First-principles data

Task: estimate the HSE06 result for a zirconium substitutional on silicon (Zr_{Si}) in β-Si3N4 (charge -1, spin 1/2, about Cs symmetry, nucleus: Zr with 5 N at 2.02 to 2.70 Å, part of the defect and with the most spin).
Answer: integrated spin magnetization in the atom's Voronoi volume 0.490 electrons, s-orbital spin population in the atom's PAW sphere 0.037 electrons, p-projected spin magnetization within the atom's PAW sphere 0.002 electrons, d-projected spin magnetization within the atom's PAW sphere 0.330 electrons and f-electron spin density integrated over the atomic PAW sphere 0.001 electrons

Q: What does a mean-field microkinetic model on optB88-vdW//rev-vdW-DF2 (worse than guessing on published processes) give for thermal atomic layer deposition of Mo on Mo(110) using Mo(CO)6, CH3CH2I and H2, pulsed in that order (doses: 10 Pa for 2 s then 100 Pa for 10 s then 100 Pa for 10 s, with 5 s purges) (remark: this model missed its lab check; the model has no sink for the precursor's carbon, so any that stays limits growth; saturation is unsure, as dense layers rebuild the surface; unlimited, CVD-like growth from an endless supply of gas, with solid C favoured; the precursor alone deposits more if its residues can form a compound)?
A: The net Mo loading per cycle at T = 300 °C is 10000 atoms/nm².

Task: estimate the HSE06-D3(BJ)//r2SCAN+rVV10 result for the reaction SiCl2(g) → SiCl2* (addition to dangling bonds; the Si atom bridges the two sites) at two bonded surface atoms (bare Ge and bare Ge) on Si(110) surface with all other surface sites capped by H (periodic surface cell, 1.25 nm²) (remark: not checked against measurements).
Answer: energy of the product relative to the separated reactants -1.98 eV

Q: What does HSE06 give for diffusion of the Ge interstitial or interstitialcy along the Σ7 (321)[-111] symmetric tilt grain boundary in diamond-cubic Si (charge 0) (remark: not checked against measurements)?
A: The E(segregated defect) − E(same defect in bulk Si) is -2.69 eV.